DFT results

Compound, Space group, Case, lab value, Method, Enthalpy of formation [eV/atom]
cubic FeMg6O8, Fm-3m, -, -, r²SCAN+U, -2.71
kagome-staircase V2Ni3O8, -, -, -, HSE06, -2.03
hexagonal Zr4InN3, P63/mmc, -, -, PBEsol, -1.59
orthorhombic ordered Sr0.5Ca0.5TiO3, Cmcm, -, -, r²SCAN, -3.44
tetragonal InVTi2, P4/mmm, -, -, PBEsol, -0.14
α-Bi2O3, -, -, formation enthalpy = -137.1 kcal/mol (291 K), HSE06+D3, -1.18
cubic Ga12TcDy4, Im-3m, -, -, r²SCAN, -0.59
monoclinic Ag2Ba3S4, C2/m, -, -, r²SCAN+rVV10, -1.67
Fe2Co2Ge, R-3m, -, -, r²SCAN, -0.13
monoclinic Zr12Y12ON18, C2/m, no spin, -, r²SCAN, -1.76
orthorhombic PdLa2O4, Cmce, -, -, r²SCAN, -2.84
rhombohedral Ti2CdCaO6, R3, -, -, r²SCAN, -2.98
monoclinic ordered Ba1.75Ca0.25Sn3O8, Cm, -, -, r²SCANh, -2.27
NiCrTe4, C2/m, -, -, r²SCAN+rVV10, -0.28
monoclinic PtCd3Hg8Te8S4, Cm, -, -, r²SCAN+rVV10, -0.23
triclinic Zr7O11N2, P1, -, -, HSE06, -3.23